formula, symmetry, method, computed band gap [eV]
RhNiAg2, P4/mmm, r2SCAN, 0.00